Calculated properties

Compound & Space group & Case & Functional & Remark & Result \\
\hline
tetragonal PbTiO3 & - & +2.4% shear, axes [100] and [001] & r²SCAN & - & elastic strain energy 1.363 meV atom⁻¹; shearing stress 1.397 GPa \\
LiThNSe & R-3m, #166 & +6.75% shear, axes [11-20] and [1-100] & MACE-MPA-0+D3(BJ) (machine-learned potential) & - & elastic strain energy 11.85 meV atom⁻¹; shearing stress 2.978 GPa \\
Zr3N2 (zirconium nitride) & R-3m, #166 & +1.2% uniaxial strain parallel to [1-100] & PET-MAD-S 1.6 (machine-learned potential) & - & elastic strain energy 1.608 meV atom⁻¹; σ (uniaxial, tension positive) 2.879 GPa \\
InGa4P5 (indium gallium phosphide) & R3m, #160 & +2% uniaxial strain parallel to [0001] & r²SCAN & - & elastic strain energy 4.171 meV atom⁻¹; σ (uniaxial, tension positive) 3.126 GPa \\
Pt2SeS & Fmmm, #69 & -2.25% uniaxial strain parallel to [100] & rev-vdW-DF2 & - & elastic strain energy 3.755 meV atom⁻¹; σ (uniaxial, tension positive) -2.649 GPa \\
Mo2SSeTe2 & R3m & -2.4% biaxial strain in the (0001) plane & rVV10 & doubtful: two programs disagree under rVV10 & elastic strain energy 14.83 meV atom⁻¹ \\
SnGeSi4 & I-4m2, #119 & (001) plane strained biaxially by -0.75% & GFN1-xTB (tight binding) & - & elastic strain energy 0.855 meV atom⁻¹; mean in-plane normal stress in the tension-positive convention -0.776 GPa \\
MgZrTeO6 & P312, #149 & (11-20) plane strained biaxially by +3% & PET-MAD-S 1.6+D3(BJ) (machine-learned potential) & - & elastic strain energy 11.60 meV atom⁻¹; mean in-plane normal stress in the tension-positive convention 4.553 GPa \\
NaIrTe2 (sodium iridium telluride) & P6_3/mmc, #194 & (0001) plane strained biaxially by +0.75% & r²SCAN & - & elastic strain energy 1.234 meV atom⁻¹; mean in-plane normal stress in the tension-positive convention 1.005 GPa \\
Ru-In compound RuIn3 & P4_2/mnm, #136 & (110) plane strained biaxially by +1% & PET-OMAD-S+D3(BJ) (machine-learned potential) & - & elastic strain energy 2.437 meV atom⁻¹; mean in-plane normal stress in the tension-positive convention 1.812 GPa \\
Ag3PO4 & P-3m1, #164 & under uniaxial strain of +1% in the [11-20] direction, other dimensions fixed & PBEsol & - & elastic strain energy 0.606 meV atom⁻¹; σ (uniaxial, tension positive) 1.413 GPa \\
2H-SiC & P6_3mc, #186 & (11-20) plane strained biaxially by +1.5% & PET-OMAD-S (machine-learned potential) & - & elastic strain energy 7.517 meV atom⁻¹; mean in-plane normal stress in the tension-positive convention 7.600 GPa \\
Hf2SnS2Se4 & P3m1, #156 & (0001) plane strained biaxially by +3% & r²SCAN+D3(BJ) & - & elastic strain energy 19.73 meV atom⁻¹; mean in-plane normal stress in the tension-positive convention 4.087 GPa \\
BaCdOSe & P6_3mc, #186 & (0001) plane strained biaxially by +0.75% & PBEsol & - & elastic strain energy 0.773 meV atom⁻¹; mean in-plane normal stress in the tension-positive convention 0.710 GPa \\
2H delafossite CuAlO2 & - & -4.5% uniaxial strain parallel to [1-100] & PET-OMAD-S (machine-learned potential) & - & elastic strain energy 17.73 meV atom⁻¹; σ (uniaxial, tension positive) -12.90 GPa \\
ZrSnO4 & I-4m2 & +0.8% biaxial strain in the (001) plane & PET-OMat-S (machine-learned potential) & - & elastic strain energy 1.295 meV atom⁻¹; mean in-plane normal stress in the tension-positive convention 1.762 GPa \\
β-As2Te3 & - & (0001) plane strained biaxially by -1.6% & LDA & - & elastic strain energy 4.004 meV atom⁻¹; mean in-plane normal stress in the tension-positive convention -1.524 GPa \\
CaCuTeF & P4/nmm, #129 & (001) plane strained biaxially by -0.75% & LDA & - & elastic strain energy 0.629 meV atom⁻¹; mean in-plane normal stress in the tension-positive convention -0.777 GPa \\
ZnMoN2 (zinc molybdenum nitride) & P6_3/mmc, #194 & (0001) plane strained biaxially by +0.5% & LDA & - & elastic strain energy 1.017 meV atom⁻¹; mean in-plane normal stress in the tension-positive convention 3.390 GPa \\
In3AlN4 (indium aluminum nitride) & P-43m, #215 & (001) plane strained biaxially by +2% & PET-MAD-S 1.6 (machine-learned potential) & - & elastic strain energy 5.914 meV atom⁻¹; mean in-plane normal stress in the tension-positive convention 3.261 GPa \\
Sc2AlGaN4 (scandium aluminum gallium nitride) & C2/m, #12 & (001) plane strained biaxially by -1.2% & BLYP & - & elastic strain energy 2.876 meV atom⁻¹; mean in-plane normal stress in the tension-positive convention -3.664 GPa \\
HfSc3Ta4Ga4 & I4mm & -4.5% uniaxial strain along [100] & r²SCAN & doubtful & elastic strain energy 34.95 meV atom⁻¹ \\
ZnHgSe2 (zinc mercury selenide) & Cm, #8 & +1% uniaxial strain parallel to [001] & PBEsol & - & elastic strain energy 0.426 meV atom⁻¹; σ (uniaxial, tension positive) 0.544 GPa \\
YGaAl2N4 (yttrium gallium aluminum nitride) & Pmm2, #25 & under uniaxial strain of +3.6% in the [010] direction, other dimensions fixed & MACE-MPA-0+D3(BJ) (machine-learned potential) & - & elastic strain energy 13.22 meV atom⁻¹; σ (uniaxial, tension positive) 9.057 GPa \\
O1-NiO2 & - & +3.6% shear, axes [1-100] and [0001] & MACE-MPA-0+D3(BJ) (machine-learned potential) & doubtful: it relaxed to a cell whose proportions differ from the given one's by over 8% & elastic strain energy 2.265 meV atom⁻¹; shearing stress 1.591 GPa \\
Mg3STe2 & P-3m1 & -1% biaxial strain in the (10-10) plane & r²SCAN & - & elastic strain energy 1.721 meV atom⁻¹; mean in-plane normal stress in the tension-positive convention -1.205 GPa \\
ScAgSe2 (scandium silver selenide) & R3m, #160 & -1.5% uniaxial strain parallel to [0001] & PBEsol & - & elastic strain energy 1.581 meV atom⁻¹; σ (uniaxial, tension positive) -1.467 GPa \\
Sb2S3 & P2_1/c, #14 & (010) plane strained biaxially by -0.8% & r²SCAN+D3(BJ) & - & elastic strain energy 0.731 meV atom⁻¹; mean in-plane normal stress in the tension-positive convention -0.563 GPa \\
SnSi6C & P-42m, #111 & (001) plane strained biaxially by -2.4% & r²SCAN & - & elastic strain energy 13.29 meV atom⁻¹; mean in-plane normal stress in the tension-positive convention -4.880 GPa \\
zinc-blende SiGe & F-43m, #216 & (111) plane strained biaxially by +3.6% & r²SCAN & - & elastic strain energy 32.58 meV atom⁻¹; mean in-plane normal stress in the tension-positive convention 6.455 GPa \\
PbCd2ZnSe4 & Pm & +2.4% biaxial strain in the (001) plane & BEEF-vdW & - & elastic strain energy 3.191 meV atom⁻¹; mean in-plane normal stress in the tension-positive convention 0.804 GPa \\
Al2BAs3 & Imm2, #44 & (100) plane strained biaxially by +1% & r²SCAN & - & elastic strain energy 2.664 meV atom⁻¹; mean in-plane normal stress in the tension-positive convention 2.142 GPa \\